First-principles data

We ran PBEsol on diffusion of the pair of substitutional Cl and a vacancy on Si sites along the (112)[1-10] symmetric tilt grain boundary in C11b MoSi2 (remark: not checked against measurements) and found that its defect segregation energy, E_seg, from the MoSi2 bulk to the boundary (negative for attraction) is -2.49 eV.

When diffusion of the interstitial O along the coincidence interface of tetragonal MoSi2(110) with TiN(001) (6:12 coincidence cell, rotation angle 1.7°, TiN strained by 2.7% and -3.8%) is calculated with PBEsol (remark: the same calculation in r2SCAN missed its lab check; an idealized interface), the defect segregation energy, E_seg, from the MoSi2 bulk to the boundary (negative for attraction) is -3.16 eV.

We ran r2SCAN on diffusion of the Si vacancy along the coincidence interface of tetragonal MoSi2(110) with Si-terminated 3C-SiC(111) (4:9 coincidence cell, rotation angle 0.1°, SiC strained by -2% and -2.3%) (remark: this method missed its lab check; an idealized interface) and found that its defect segregation energy, E_seg, from the MoSi2 bulk to the boundary (negative for attraction) is -0.69 eV.